Computed values

Mo3Si in Pm-3n, Cl trapped at a vacancy of Mo, Cl next to 6 Mo and 3 Si by RPBE on rescaled r2SCAN geometries (remark: not checked against measurements) -> ZPE-uncorrected E_bind(Cl_i–vacancy) with attraction taken as positive 5.48 eV, energy released when the vacancy captures an interstitial Cl atom (positive if exothermic, with r²SCAN zero-point correction) 5.50 eV
platinum dialuminide in Fm-3m, No. 225, bound Cl–vacancy pair, with the vacancy on the Pt site,, Cl next to 8 Al by RPBE on rescaled r2SCAN geometries (remark: not checked against measurements; the lowest interstitial has a host atom off its site, which may take a high barrier to reach; in the undisturbed crystal it would dissolve less, bind to vacancies much more strongly and perhaps move faster) -> ZPE-uncorrected E_bind(Cl_i–vacancy) with attraction taken as positive 2.07 eV, energy released when the vacancy captures an interstitial Cl atom (positive if exothermic, with r²SCAN zero-point correction) 2.08 eV
Ni2Si in Pnma, Cl trapped at a vacancy of Si, Cl next to 9 Ni by r2SCAN+rVV10 on rescaled r2SCAN geometries (remark: not checked against measurements; the small cell strains the interstitial, raising its energy) -> ZPE-uncorrected E_bind(Cl_i–vacancy) with attraction taken as positive 4.47 eV, energy released when the vacancy captures an interstitial Cl atom (positive if exothermic, with r²SCAN zero-point correction) 4.49 eV
rhodium monosilicide in Pnma, No. 62, bound Cl–vacancy pair, with the vacancy on the Rh site,, Cl next to 4 Si and 1 Rh by RPBE on rescaled r2SCAN geometries (remark: not checked against measurements) -> ZPE-uncorrected E_bind(Cl_i–vacancy) with attraction taken as positive 3.61 eV, energy released when the vacancy captures an interstitial Cl atom (positive if exothermic, with r²SCAN zero-point correction) 3.61 eV